DFT results

Task: estimate the r2SCAN+rVV10 result for Ba6Pd2Ge (Fmmm).
Answer: average volume of barium atoms by Bader partitioning 41.0 Å^3, average volume of palladium atoms by Bader partitioning 38.7 Å^3 and average volume of germanium atoms by Bader partitioning 41.7 Å^3

Q: What does DFT-r2SCAN give for Sc2CoZn (P4/mmm)?
A: The electronic DOS at the Fermi energy is 0.51 per eV per atom.

Task: estimate the DFT-r2SCAN result for Cr3Mn3B8 (Pmm2).
Answer: volume 8 A^3/atom

Task: estimate the r2SCAN+rVV10 result for Ba4In6Bi7 (Im-3m).
Answer: interband imaginary permittivity ε″ at 0.5 eV 80, interband imaginary permittivity ε″ at 0.75 eV 69, interband imaginary permittivity ε″ at 1 eV 50, interband imaginary permittivity ε″ at 1.25 eV 37, interband imaginary permittivity ε″ at 1.5 eV 28 and interband imaginary permittivity ε″ at 2 eV 22